First-principles data

Mg-Co compound Mg₂Co in I4/mcm by r2SCAN → net spin moment 0.4 μ_B/atom
L10 PdCo by r2SCAN → mean interband ε″ (800–2500 nm) 36